DFT results

HSE06 hybrid DFT gives a Fe interstitial in sapphire (alumina) (charge +3, spin 1/2, about Ci symmetry, nucleus: Al with 6 O at 1.80 to 2.10 Å, 2.85 Å from the atom with the most spin, mean of 2 alike, the higher in isotropic coupling's size of 2 such) (remark: the isotropic part lacks core polarization) a smallest-magnitude principal value of the ²⁷Al hyperfine tensor of 5.55 MHz, an intermediate-magnitude principal value of the ²⁷Al hyperfine tensor of 5.66 MHz and a largest-magnitude principal component of A(²⁷Al) of 9.27 MHz.

HSE06 hybrid DFT predicts that a Ge-for-N substitution in wurtzite aluminum nitride (charge +2, spin 3/2, about C3v symmetry, nucleus: Al with 4 N at 1.86 to 2.11 Å, 1 Ge at 2.44 Å and 3 Al at 2.61 Å, 2.44 Å from the atom with the most spin) (remark: the isotropic part lacks core polarization) has a smallest-magnitude principal value of the ²⁷Al hyperfine tensor of -8.50 MHz, an intermediate-magnitude principal value of the ²⁷Al hyperfine tensor of -17.5 MHz and a largest-magnitude principal component of A(²⁷Al) of -17.5 MHz.